Computed values

Formula	Case	Functional	Remark	Hill bulk modulus [GPa]	Hill shear modulus [GPa]
polar Pca2₁ HfO2 with cation-site Y and anion-site H fractions of 6.25% and 3.12% respectively	zero external stress, random alloy modelled by one Hf30Y2O62H2 SQS	HSE	not checked against measurements	213	112
tetragonal (P42/nmc) HfO2 co-doped with 6.25 at.% Ba and 12.5 at.% Ta (cation basis)	zero external stress, random alloy modelled by one Hf26Ta4Ba2O64 SQS	r²SCAN+rVV10	not checked against measurements; the tetragonal cell is distorted, and is tetragonal only on average	205	71
monoclinic (P21/c) ZrO2 with Y on 6.25% of the cation sites and V on 6.25% of the cation sites	stress-free, one quasi-random Zr28Y2V2O64 cell	r²SCAN+rVV10	not checked against measurements	175	77
polar orthorhombic (Pca21) HfO2 with Al on 3.12% of the cation sites, Y on 3.12% of the cation sites and compensating vacancies on 1.56% of the O sites	stress-free, one quasi-random Hf30AlYO63 cell	r²SCAN	not checked against measurements	203	105